Compound, Theory, Remark, Result
Al(C₂H₅)₂Cl/D0_23-ZrAl₃(110) (Al-terminated), rev-vdW-DF2, "some starts fell apart, so it may be short-lived", zero-point energy change on adsorption -0.01 eV; net Bader charge on the adsorbate -1.16 e; work function change on adsorption (one adsorbate per 1.47 nm²) 0.00 eV; highest harmonic wavenumber of the adsorbate 2983 cm-1
AlCl₂I surface species on a Ni₂Al₃(101̄1) slab with aluminum termination, rev-vdW-DF2, -, zero-point energy change on adsorption 0.01 eV; net Bader charge on the adsorbate -1.29 e; work function change on adsorption (one adsorbate per 1.21 nm²) 0.78 eV; highest harmonic wavenumber of the adsorbate 507 cm-1
"CH₂NH adsorbed on the Al/Cu-terminated (001) surface of η2-CuAl, indexed with b < c < a", rev-vdW-DF2, -, zero-point energy change on adsorption 0.07 eV; net Bader charge on the adsorbate -1.53 e; work function change on adsorption (one adsorbate per 1.23 nm²) -0.17 eV; highest harmonic wavenumber of the adsorbate 3295 cm-1